DFT results

- HfTaCo [Fmmm]: DFT (r2SCAN) volume-normalised absorption cross-section of a small spherical particle in water over 400–700 nm 13 μm²/μm³, volume-normalised absorption cross-section of a small spherical particle in water over 700–1350 nm 3.7 μm²/μm³
- Ge1 Nb1 Y1 [#129]: DFT (r2SCAN) volume per atom 21 Å^3/atom
- Co1 In1 Sn3 [#12]: DFT (r2SCAN) volume-normalised absorption cross-section of a small spherical particle in water over 400–700 nm 7.9 μm²/μm³, volume-normalised absorption cross-section of a small spherical particle in water over 700–1350 nm 2.7 μm²/μm³
- Mn2B3 [Cmcm]: DFT (r2SCAN) total magnetic moment per atom 0.0 μ_B/atom
- BeCr2O4 [Pnma]: r2SCAN+U mh* (∥ b) 6.7 m_0, c-axis hole effective mass 14 m_0, hole effective mass along a 44 m_0
- F7 Fe4 O1 [#36]: r2SCAN+U total magnetic moment per atom 0.1 μ_B/atom
- SrSc2Pd3 [P4/mmm]: DFT (r2SCAN) ωp 5.22 eV, root-mean-square Fermi velocity 5.96 ×10⁵ m/s, product of resistivity and mean free path 11.5 ×10⁻¹⁶ Ω m², lowest Drude plasma frequency 4.46 eV, maximum Drude plasma frequency 5.56 eV, best-axis ρλ 10.6 ×10⁻¹⁶ Ω m²
- SrCuMnSe3 [Cmcm]: DFT (r2SCAN) Sr 4d contribution to N(EF) in states per eV per Sr atom 0.093, Cu 3d contribution to N(EF) in states per eV per Cu atom 0.47, Mn 3d contribution to N(EF) in states per eV per Mn atom 0.33, Se 4p contribution to N(EF) in states per eV per Se atom 0.58
- Nb1 Ru4 Y3 [#123]: DFT (r2SCAN) volume per atom 19 Å^3/atom
- Nd1 Pt1 Sn1 [#189]: DFT (r2SCAN) (remark: metallic, and in good metals electrons carry most of the heat) Pugh's ductility index (B/G) 2.06, vl 4.05 km/s, vt 2.20 km/s, vm 2.45 km/s, Debye temperature TD 257 K, amorphous limit of the lattice thermal conductivity 0.58 W/m-K
- Au1 Br1 Cs4 I2 [#10]: hybrid DFT (HSE06) calculated direct band gap 4.03 eV, calculated band gap in the presence of spin-orbit coupling 3.92 eV, calculated minimum direct band gap with spin-orbit coupling 3.96 eV
- Ag2 Ca3 Mg1 [#123]: DFT (r2SCAN) ε″ (interband, 3 eV) 3.8, ε″ (interband, 5 eV) 2.5
- As1 Rh2 Sn1 Sr1 [#129]: DFT (r2SCAN) ⟨V_Bader⟩(Sr) 17.7 Å3, ⟨V_Bader⟩(Rh) 21.1 Å3, ⟨V_Bader⟩(Sn) 20.9 Å3, ⟨V_Bader⟩(As) 19.6 Å3
- Pu3Ga [Pm-3m]: DFT (r2SCAN) ωp 3.02 eV, root-mean-square Fermi velocity 3.78 ×10⁵ m/s, product of resistivity and mean free path 22.5 ×10⁻¹⁶ Ω m², current spin polarisation P -33 %
- Cl8 Eu1 Sr3 [#139]: r2SCAN with spin–orbit coupling magnetic polarization J (spin only) 0.24 T
- Cu1 Ga1 Mn1 S3 [#8]: DFT (r2SCAN) energy above the convex hull 23 meV/atom, cohesive energy Ec 3.96 eV/atom, crystallographic density Dx 4.03 g cm⁻³
- CaCu5-type YFe5 [P6/mmm]: DFT (r2SCAN) Y 4d contribution to N(EF) in states per eV per Y atom 0.53, Fe 3d contribution to N(EF) in states per eV per Fe atom 0.70
- Fe5 Ni1 Si2 [#115]: DFT (r2SCAN) total magnetic moment per atom 1.5 μ_B/atom
- Pd5CuGa6 [Cmmm]: DFT (r2SCAN) DOS at the Fermi level 0.26 per eV per atom
- Ce2OCl3 [C2/m]: r2SCAN+U energy separation to the next valence band of the same spin 0.93 eV
- Co3 Mn1 Se4 [#215]: DFT (r2SCAN) electron DOS effective mass 1.3 m_0, effective DOS Nc (T = 300 K) 3.5e+19 cm^-3, spacing of the two lowest conduction bands in the spin channel of the CBM 0.09 eV, hole effective mass mp* 2.2 m_0, valence band DOS mass 2.0 m_0, effective density of states for holes at T = 300 K 6.9e+19 cm^-3
- Mn1 Ru3 Ti4 [#123], 99Ru Mössbauer parameters: DFT (r2SCAN) average isomer shift relative to Ru metal 0.05 mm/s
- Al1 Mg3 Pd4 Y16 [#160]: DFT (r2SCAN) EFG tensor eigenvalue Vzz for Mg 0.35 ×10²¹ V/m², asymmetry parameter of the electric field gradient at Mg 0.03, absolute value of the nuclear quadrupole coupling constant of magnesium 1.71 MHz, highest zero-field quadrupole resonance frequency of the Mg nuclei 0.512 MHz, EFG tensor eigenvalue Vzz for Al 0.42 ×10²¹ V/m², asymmetry parameter of the electric field gradient at Al 0.00
- Au1 Ni2 Pd3 [#123]: DFT (r2SCAN) ΔEf 0.0 eV/atom